Calculated properties

rupture of the silicon–carbon bond of the low-k organosilicate model compound Si(CH<sub>3</sub>)(OH)<sub>2</sub>-CH<sub>3</sub> by the OH⁻ anion in an aqueous medium, 3 extra explicit H2O, [etchant] = 1 M, associative pathway by ωB97M-V/SMD//B3LYP-D4 (remark: this method missed its lab check; B3LYP-D4 and ωB97M-V disagree, so the saddle may be misplaced) → effective activation Gibbs energy at 25 °C (maximum rise above the lowest preceding minimum, reactants included) 132.8 kJ/mol, log10 of the Eyring rate constant per bond (s⁻¹) at 25 °C and 1 M etchant -10.5, Eyring log(k<sub>2</sub>/M⁻¹ s⁻¹) per bond at 25 °C and infinite dilution -10.5
In–O bond cleavage in the indium silicate cluster model In(OH)<sub>2</sub>(H<sub>2</sub>O)–OSi(OH)<sub>3</sub> by aqueous H<sub>2</sub>O<sub>2</sub> with the reagent's O–O bond left intact, pathway with the entering group first bound to the metal, at 1 M etchant with 3 more explicit waters by LC-ωPBE-D3(BJ)/SMD//B3LYP-D4 (remark: this method missed its lab check; a structure keeps a stray imaginary mode; the metal has fewer neighbors than in many solids, so may react far more easily than its film; the metal may hold too few waters; ωB97M-V's barriers on metals are below measured ones; forms with a further bridge, which can be much lower, were left out) → effective activation Gibbs energy at 25 °C (maximum rise above the lowest preceding minimum, reactants included) 43.2 kJ/mol, log10 of the Eyring rate constant per bond (s⁻¹) at 25 °C and 1 M etchant 5.2
acid hydrolysis of the Si–Si bond in the silicon cluster model SiF<sub>3</sub>-SiH<sub>3</sub> by H<sub>3</sub>O⁺ in aqueous solution, 3 extra explicit H2O, [etchant] = 1 M, associative pathway by ωB97M-V/C-PCM//B3LYP-D4 (remark: this method missed its lab check; probably too high, as the hydronium must stay beside the bond) → effective activation Gibbs energy at 25 °C (maximum rise above the lowest preceding minimum, reactants included) 202.8 kJ/mol, log10 of the Eyring rate constant per bond (s⁻¹) at 25 °C and 1 M etchant -22.7
the aqueous cleavage of the Si-O bond of Si(OSiH3)3-OH (a cluster model of SiO2) by HO2⁻ (keeping its O-O bond), 3 further explicit waters, etchant at 1 mol/L, an alternative to the lowest path found, associative path by r2SCAN-D4/SMD//B3LYP-D4 (remark: this method missed its lab check) → effective activation Gibbs energy at 25 °C (maximum rise above the lowest preceding minimum, reactants included) 72.8 kJ/mol
Si-Si bond oxidation in an aqueous medium with ClO⁻ as the oxidant (silicon represented by a SiH(OH)<sub>2</sub>-SiH<sub>3</sub> cluster), 3 additional explicit water molecules, 1 M etchant, stepwise oxidation by r2SCAN-D4/SMD//B3LYP-D4 (remark: this method missed its lab check; only the oxidant's O transfer was searched, and its Cl transfer may be much faster) → effective activation Gibbs energy at 25 °C (maximum rise above the lowest preceding minimum, reactants included) 30.3 kJ/mol, log10 of the Eyring rate constant per bond (s⁻¹) at 25 °C and 1 M etchant 7.5
aqueous cleavage of the Si-Si bond of SiF3-SiH2PH2 (a cluster model of phosphorus-doped silicon) by water, model with 3 extra explicit waters, reacting associatively in pure water by PBE0-D3(BJ)/SMD//B3LYP-D4 (remark: this method missed its lab check) → effective activation Gibbs energy at 25 °C (maximum rise above the lowest preceding minimum, reactants included) 86.8 kJ/mol, log10 of the reaction rate per bond in 1/s from the Eyring equation for pure water at 25 °C -2.4
Si–Si bond scission by OH⁻ in water for the silicon model cluster SiH(SiH<sub>3</sub>)<sub>2</sub>–SiH<sub>3</sub>, no added explicit waters, c(etchant) = 1 mol dm⁻³, via an associative pathway by ωB97M-V/C-PCM//B3LYP-D4 (remark: this method missed its lab check; with so few waters the barrier may be far off) → effective activation Gibbs energy at 25 °C (maximum rise above the lowest preceding minimum, reactants included) 24.9 kJ/mol, log10 of the Eyring rate constant per bond (s⁻¹) at 25 °C and 1 M etchant 8.4
aqueous cleavage of the Ge-O bond in Ge(GeH<sub>3</sub>)<sub>2</sub>(OH)-OGeH<sub>3</sub> (cluster model of germanium's native oxide) by H<sub>3</sub>PO<sub>4</sub>, 3 extra explicit H2O, [etchant] = 1 M, associative pathway by r2SCAN-D4/SMD//B3LYP-D4 (remark: this method missed its lab check) → effective activation Gibbs energy at 25 °C (maximum rise above the lowest preceding minimum, reactants included) 40.1 kJ/mol, log10 of the Eyring rate constant per bond (s⁻¹) at 25 °C and 1 M etchant 5.8
the aqueous cleavage of the Si-O bond of Si(OH)2F-OH by HF2⁻ with NH4⁺, 3 further explicit waters, etchant at 1 mol/L, its parts already together, associative path by DLPNO-CCSD(T)/CBS//B3LYP-D4 plus ωB97M-V/SMD solvation (remark: this method missed its lab check) → effective activation Gibbs energy at 25 °C (maximum rise above the lowest preceding minimum, reactants included) 34.8 kJ/mol, common logarithm of the transition-state theory (TST) rate per bond per second with 1 molar pre-associated etchant at 25 °C 6.7
the aqueous cleavage of the In-N bond of [In(OH)3-NH2]⁻ (a cluster model of InN in an alkali) by H3PO4, 3 further explicit waters, etchant at 1 mol/L, a path on which the metal first binds the new group by r2SCAN-D4/SMD//B3LYP-D4 (remark: this method missed its lab check; the metal has fewer neighbors than in many solids, so may react far more easily than its film; the metal may hold too few waters; ωB97M-V's barriers on metals are below measured ones) → largest free energy barrier at 25 °C measured from the reactants or any preceding on- or off-pathway minimum 52.6 kJ/mol
Si–C bond cleavage by HF in the low-k organosilicate cluster model Si(OH)<sub>3</sub>-CH<sub>3</sub> in aqueous solution, 6 additional explicit water molecules, 1 M etchant, associative pathway, not the lowest path found by LC-ωPBE-D3(BJ)/SMD//B3LYP-D4 (remark: this method missed its lab check) → effective activation Gibbs energy at 25 °C (maximum rise above the lowest preceding minimum, reactants included) 173.9 kJ/mol
F⁻ cleavage of Si-C in SiF<sub>3</sub>-C<sub>6</sub>H<sub>5</sub>(aq), a cluster model of a low-κ film as made or after plasma, 3 additional explicit water molecules, 1 M etchant, associative pathway, not the lowest path found by LC-ωPBE-D3(BJ)/SMD//B3LYP-D4 (remark: this method missed its lab check; rough, as a constrained structure stands in for a saddle) → effective activation Gibbs energy at 25 °C (maximum rise above the lowest preceding minimum, reactants included) 123.1 kJ/mol
the aqueous oxidation of the Si-P bond of SiH2(OH)-PH2 (a cluster model of phosphorus-doped silicon) by peracetic acid with HF, 3 further explicit waters, etchant at 1 mol/L, its parts already together, multistep oxidation by PBE0-D3(BJ)/SMD//B3LYP-D4 (remark: this method missed its lab check; a lower path may exist) → effective activation Gibbs energy at 25 °C (maximum rise above the lowest preceding minimum, reactants included) 75.3 kJ/mol, common logarithm of the transition-state theory (TST) rate per bond per second with 1 molar pre-associated etchant at 25 °C -0.4
water-induced Si–O bond scission in aqueous Si(OSiH<sub>3</sub>)<sub>2</sub>(OH)-OH (a molecular model of SiO<sub>2</sub>), model with 3 extra explicit waters, reacting associatively in pure water by PBE0-D3(BJ)/SMD//B3LYP-D4 (remark: this method missed its lab check) → effective activation Gibbs energy at 25 °C (maximum rise above the lowest preceding minimum, reactants included) 85.6 kJ/mol, log10 of the reaction rate per bond in 1/s from the Eyring equation for pure water at 25 °C -2.2
silicon nitride wet-etch step in which aqueous H<sub>3</sub>O⁺ breaks the Si-N bond of the model cluster Si(NHSiH<sub>3</sub>)<sub>2</sub>(OH)-NHSiH<sub>3</sub> by acid hydrolysis, 3 additional explicit water molecules, 1 M etchant, associative pathway, not the lowest path found by ωB97M-V/C-PCM//B3LYP-D4 (remark: this method missed its lab check; ωB97M-V's Si-N barriers are far below those from measured etch rates) → effective activation Gibbs energy at 25 °C (maximum rise above the lowest preceding minimum, reactants included) 42.2 kJ/mol
cleavage of the Si-N bond in SiF<sub>3</sub>-NHSiH<sub>3</sub> (a Si3N4 model cluster) by aqueous F⁻, 2 additional explicit water molecules, 1 M etchant, associative pathway, not the lowest path found by ωB97M-V/SMD//B3LYP-D4 (remark: this method missed its lab check; ωB97M-V's Si-N barriers are far below those from measured etch rates) → effective activation Gibbs energy at 25 °C (maximum rise above the lowest preceding minimum, reactants included) 34.2 kJ/mol
Si–O bond cleavage in Si(OH)<sub>3</sub>-OGe(OH)<sub>3</sub> (a cluster model of SiGe oxide) by H<sub>3</sub>PO<sub>4</sub> and H<sub>3</sub>O⁺ in aqueous solution, 3 more waters included explicitly, 1 mol dm⁻³ etchant with its components already associated, proceeds associatively, not by the lowest path found by ωB97M-V/SMD//B3LYP-D4 (remark: this method missed its lab check) → effective activation Gibbs energy at 25 °C (maximum rise above the lowest preceding minimum, reactants included) 63.5 kJ/mol
aqueous cleavage of the Si-B bond of SiH2(OH)-BH3⁻ (a cluster model of boron-doped silicon) by F⁻ with NH4⁺, microsolvated by 3 additional H2O, c(preassociated etchant) = 1 mol/L, direct path without an adduct by LC-ωPBE-D3(BJ)/SMD//B3LYP-D4 (remark: this method missed its lab check) → effective activation Gibbs energy at 25 °C (maximum rise above the lowest preceding minimum, reactants included) 126.2 kJ/mol, common logarithm of the transition-state theory (TST) rate per bond per second with 1 molar pre-associated etchant at 25 °C -9.3
strained SiO<sub>2</sub> etching by OH⁻(aq) (ring cluster Si(OH)<sub>2</sub>O(SiH<sub>2</sub>O), Si-O bond broken at Si(OH)<sub>2</sub>-O), extra explicit H2O: 3, etchant: 1 M, path: second alternative to the lowest found, mechanism: associative by PBE0-D3(BJ)/SMD//B3LYP-D4 (remark: this method missed its lab check) → effective activation Gibbs energy at 25 °C (maximum rise above the lowest preceding minimum, reactants included) 45.7 kJ/mol
Si–H bond of the SiGe model cluster SiH<sub>2</sub>(GeH<sub>3</sub>)–H oxidized by aqueous CH3C(O)OOH in the presence of HF, 3 additional explicit water molecules, 1 M preassociated etchant, stepwise oxidation by ωB97M-V/SMD//B3LYP-D4 (remark: this method missed its lab check) → effective activation Gibbs energy at 25 °C (maximum rise above the lowest preceding minimum, reactants included) 139.6 kJ/mol, common logarithm of the transition-state theory (TST) rate per bond per second with 1 molar pre-associated etchant at 25 °C -11.7
reaction in water in which HF, acting with H<sub>3</sub>PO<sub>4</sub>, cleaves the Si–N bond of a Si(CH<sub>3</sub>)<sub>3</sub>-NHSiH<sub>3</sub> cluster used to model SiCN, microsolvated by 3 additional H2O, c(preassociated etchant) = 1 mol/L, direct path without an adduct by LC-ωPBE-D3(BJ)/SMD//B3LYP-D4 (remark: this method missed its lab check; a lower path may exist; ωB97M-V's Si-N barriers are far below those from measured etch rates) → effective activation Gibbs energy at 25 °C (maximum rise above the lowest preceding minimum, reactants included) 34.5 kJ/mol, common logarithm of the transition-state theory (TST) rate per bond per second with 1 molar pre-associated etchant at 25 °C 6.7
the aqueous cleavage of the Si-O bond of Si(NH2)3-OSiH3 (a cluster model of silicon oxynitride) by two HF, 3 further explicit waters, etchant at 1 mol/L, its parts already together, associative path by r2SCAN-D4/SMD//B3LYP-D4 (remark: this method missed its lab check; probably overstates the barrier, as another protonated group would leave first) → effective activation Gibbs energy at 25 °C (maximum rise above the lowest preceding minimum, reactants included) 71.8 kJ/mol, common logarithm of the transition-state theory (TST) rate per bond per second with 1 molar pre-associated etchant at 25 °C 0.2
the aqueous cleavage of the Si-N bond of Si(OH)3-NHSiH3 (a cluster model of silicon nitride) by OH⁻, 6 further explicit waters, etchant at 1 mol/L, associative path by ωB97M-V/C-PCM//B3LYP-D4 (remark: this method missed its lab check; ωB97M-V's Si-N barriers are far below those from measured etch rates) → effective activation Gibbs energy at 25 °C (maximum rise above the lowest preceding minimum, reactants included) 63.5 kJ/mol, log10 of the Eyring rate constant per bond (s⁻¹) at 25 °C and 1 M etchant 1.7
oxidation of the Si-Ge bond of SiH(GeH<sub>3</sub>)(OH)-GeH<sub>3</sub>, a molecular model of SiGe, by CH₃C(O)OOH with HF in aqueous solution, 3 additional explicit water molecules, 1 M preassociated etchant, stepwise oxidation by r2SCAN-D4/SMD//B3LYP-D4 (remark: this method missed its lab check; ωB97M-V's barriers for Ge and SiGe are far above those from measured etch rates) → effective activation Gibbs energy at 25 °C (maximum rise above the lowest preceding minimum, reactants included) 60.6 kJ/mol, common logarithm of the transition-state theory (TST) rate per bond per second with 1 molar pre-associated etchant at 25 °C 2.2